| formula | space group | case | theory | remark | result |
|---|---|---|---|---|---|
| RuAl | Pm-3m | randomly placed Cu atoms on Ru sites, 11.8 per 100 lattice sites, or 24% of the Ru sites, atoms at rest, averaged over directions | r2SCAN + Kubo-Greenwood on PBEsol geometries | not checked against measurements | residual resistivity ρ_0 56.3 μΩ·cm; specific residual resistivity of the defects ρ_0/c 4.8 μΩ cm per % of sites |
| copper | Fm-3m | C atoms randomly occupying interstitial sites, 12.0 defects per 100 lattice sites, static lattice, directionally averaged | r2SCAN + Kubo-Greenwood on PBEsol geometries | not checked against measurements | residual resistivity ρ_0 98.4 μΩ·cm; specific residual resistivity of the defects ρ_0/c 8.2 μΩ cm per % of sites |
| aluminum | Fm-3m | B atoms randomly occupying interstitial sites, 5.8 defects per 100 lattice sites, static lattice, directionally averaged | r2SCAN + Kubo-Greenwood on PBEsol geometries | not checked against measurements | residual resistivity ρ_0 15.7 μΩ·cm; specific residual resistivity of the defects ρ_0/c 2.7 μΩ cm per % of sites |
| CoSi2 | Fm-3m | randomly placed Ge atoms on Si sites, 12.1 per 100 lattice sites, or 18% of the Si sites, atoms at rest, averaged over directions | r2SCAN + Kubo-Greenwood on PBEsol geometries | not checked against measurements; the extrapolation to zero broadening is over 20% unsure | residual resistivity ρ_0 2.4 μΩ·cm; specific residual resistivity of the defects ρ_0/c 0.20 μΩ cm per % of sites |
| osmium monosilicide | Pm-3m | randomly distributed substitutional Os on Si sites, mean over directions with stationary atoms, defect-to-lattice-site ratio 6.1:100, or 12% of the silicon positions | r2SCAN + Kubo-Greenwood on PBEsol geometries | not checked against measurements; run without spin, though such a defect may be magnetic; spin-orbit coupling, which is left out, would probably raise it | residual resistivity ρ_0 167 μΩ·cm; specific residual resistivity of the defects ρ_0/c 27 μΩ cm per % of sites |
| non-crystalline Mo3Si | - | simulated melt quench, clamped nuclei | r2SCAN + Kubo-Greenwood on PBEsol geometries | this method missed its lab check on glasses; not fully relaxed; a learned potential made the glass | residual resistivity 139 μΩ·cm |
| Ta2N | P-3m1 | randomly placed Ta vacancies, 12.1 per 100 lattice sites, or 18% of the Ta sites, atoms at rest, averaged over directions | LDA + Kubo-Greenwood on PBEsol geometries | not checked against measurements | residual resistivity ρ_0 219 μΩ·cm; specific residual resistivity of the defects ρ_0/c 18 μΩ cm per % of sites |
| amorphous Al3Sc | - | melt-quenched, atoms at rest | r2SCAN + Kubo-Greenwood on PBEsol geometries | this method missed its lab check on glasses; a learned potential made the glass | residual resistivity 111 μΩ·cm |
| trititanium aluminide | P6_3/mmc | anti-site disordering, long-range order parameter S = 0.75, with 1 fully ordered and 0 fully disordered, static lattice, directionally averaged | r2SCAN + Kubo-Greenwood on PBEsol geometries | not checked against measurements; unreliable and perhaps mostly an artifact, as the method gives even the perfect crystal a sizable resistivity; the host has few or slow carriers, so it may be off severalfold | residual resistivity ρ_0 202 μΩ·cm |
| rhodium silicide | Pnma | random distribution of silicon vacancies, mean over directions with stationary atoms, defect-to-lattice-site ratio 6.0:100, or 12% of the silicon positions | r2SCAN + Kubo-Greenwood on PBEsol geometries | not checked against measurements; the host has few or slow carriers, so it may be off severalfold; a cell changed shape, which a film might not allow | residual resistivity ρ_0 194 μΩ·cm; specific residual resistivity of the defects ρ_0/c 32 μΩ cm per % of sites |
| tantalum carbide | Fm-3m | randomly distributed substitutional Ti on Ta sites, mean over directions with stationary atoms, defect-to-lattice-site ratio 2.9:100, or 6% of the tantalum positions | r2SCAN + Kubo-Greenwood on PBEsol geometries | not checked against measurements; the extrapolation to zero broadening is over 20% unsure | residual resistivity ρ_0 0.94 μΩ·cm; specific residual resistivity of the defects ρ_0/c 0.33 μΩ cm per % of sites |
| trichromium silicide | Pm-3n | random distribution of silicon vacancies, mean over directions with stationary atoms, defect-to-lattice-site ratio 6.2:100, or 25% of the silicon positions | LDA + Kubo-Greenwood on PBEsol geometries | not checked against measurements; the extrapolation to zero broadening is over 20% unsure | residual resistivity ρ_0 49.9 μΩ·cm; specific residual resistivity of the defects ρ_0/c 8.0 μΩ cm per % of sites |
| Ni2Al3 | P-3m1 | randomly placed Al atoms on Ni sites, 6.0 per 100 lattice sites, or 15% of the Ni sites, atoms at rest, averaged over directions | PBEsol + Kubo-Greenwood | not checked against measurements | residual resistivity ρ_0 33.5 μΩ·cm; specific residual resistivity of the defects ρ_0/c 5.6 μΩ cm per % of sites |
| Ru2Al3 | I4/mmm | anti-site disordering, long-range order parameter S = 0.75, with 1 fully ordered and 0 fully disordered, static lattice, directionally averaged | PBEsol + Kubo-Greenwood | not checked against measurements; the true value may be far higher, owing to localization; run without spin, though such a defect may be magnetic | residual resistivity ρ_0 285 μΩ·cm |
| MoSi2 | I4/mmm | randomly placed Mo atoms on Si sites, 5.8 per 100 lattice sites, or 9% of the Si sites, atoms at rest, averaged over directions | LDA + Kubo-Greenwood on PBEsol geometries | not checked against measurements; the true value may be far higher, owing to localization; the host has few or slow carriers, so it may be off severalfold; run without spin, though such a defect may be magnetic | residual resistivity ρ_0 388 μΩ·cm; specific residual resistivity of the defects ρ_0/c 67 μΩ cm per % of sites |
| purple plague | Fm-3m | randomly distributed substitutional Au on Al sites, mean over directions with stationary atoms, defect-to-lattice-site ratio 5.8:100, or 9% of the aluminum positions | PBEsol + Kubo-Greenwood | not checked against measurements; spin-orbit coupling, which is left out, would probably raise it | residual resistivity ρ_0 17.2 μΩ·cm; specific residual resistivity of the defects ρ_0/c 3.0 μΩ cm per % of sites |
| Al3Lu | Pm-3m | randomly distributed substitutional Al on Lu sites, mean over directions with stationary atoms, defect-to-lattice-site ratio 5.8:100, or 23% of the lutetium positions | LDA + Kubo-Greenwood on PBEsol geometries | not checked against measurements | residual resistivity ρ_0 44.3 μΩ·cm; specific residual resistivity of the defects ρ_0/c 7.7 μΩ cm per % of sites |
| Cu3Al | Pmmn | random distribution of aluminum vacancies, mean over directions with stationary atoms, defect-to-lattice-site ratio 6.2:100, or 25% of the aluminum positions | r2SCAN + Kubo-Greenwood on PBEsol geometries | not checked against measurements | residual resistivity ρ_0 21.2 μΩ·cm; specific residual resistivity of the defects ρ_0/c 3.4 μΩ cm per % of sites |
| non-crystalline W2N | - | simulated melt quench, clamped nuclei | PBEsol + Kubo-Greenwood | the same calculation in r2SCAN missed its lab check on glasses; a learned potential made the glass | residual resistivity 178 μΩ·cm |
| non-crystalline OsAl | - | simulated melt quench, clamped nuclei | r2SCAN + Kubo-Greenwood on PBEsol geometries | this method missed its lab check on glasses; a learned potential made the glass | residual resistivity 237 μΩ·cm |
| non-crystalline Al3Ni | - | simulated melt quench, clamped nuclei | PBEsol + Kubo-Greenwood | the same calculation in r2SCAN missed its lab check on glasses; not fully relaxed; a learned potential made the glass | residual resistivity 74.9 μΩ·cm |
| Ru | P63/mmc | randomly placed interstitial H atoms, 3.1 per 100 lattice sites, atoms at rest, averaged over directions | r2SCAN + Kubo-Greenwood on PBEsol geometries | not checked against measurements; may be somewhat high, as the method gives the perfect crystal a resistivity too | residual resistivity ρ_0 1.2 μΩ·cm; specific residual resistivity of the defects ρ_0/c 0.38 μΩ cm per % of sites |
| titanium monosilicide | Pnma | O atoms randomly occupying interstitial sites, 3.1 defects per 100 lattice sites, static lattice, directionally averaged | r2SCAN + Kubo-Greenwood on PBEsol geometries | not checked against measurements; may be somewhat high, as the method gives the perfect crystal a resistivity too; the host has few or slow carriers, so it may be off severalfold | residual resistivity ρ_0 126 μΩ·cm; specific residual resistivity of the defects ρ_0/c 40 μΩ cm per % of sites |
| titanium carbide | Fm-3m | randomly distributed substitutional Cl on C sites, mean over directions with stationary atoms, defect-to-lattice-site ratio 5.8:100, or 12% of the carbon positions | PBEsol + Kubo-Greenwood | not checked against measurements | residual resistivity ρ_0 104 μΩ·cm; specific residual resistivity of the defects ρ_0/c 18 μΩ cm per % of sites |